Y,F-codoped polar orthorhombic ZrO₂ (Pca2₁) with Y on 6.25% of cation sites and F on 3.12% of anion sites, zero external stress, single Zr₃₀Y₂O₆₂F₂ SQS cell, lowest-lying free (unconstrained) switching path found, 32-f.u. cell | DFT-r2SCAN (remark: not checked against measurements; its saddle is one of uniform reversal) | polarisation switching barrier 40.2 meV per formula unit
ZrO₂ in the polar orthorhombic Pca2_1 structure doped with Si at 3.12% of cation sites and containing uncompensated O vacancies at 3.12% of O sites, cell relaxed to zero stress, single Zr₃₁SiO₆₂ SQS, all units switched together through Pbcm, oxygen penetrating the cation planes | DFT-PBEsol (remark: not checked against measurements) | polarisation switching barrier 128.1 meV per formula unit | E_reversed − E_initial (dopants fixed in place) 16.0 meV per formula unit | half of the polarisation reversal 2P_s along the c-axis 70.3 μC cm⁻²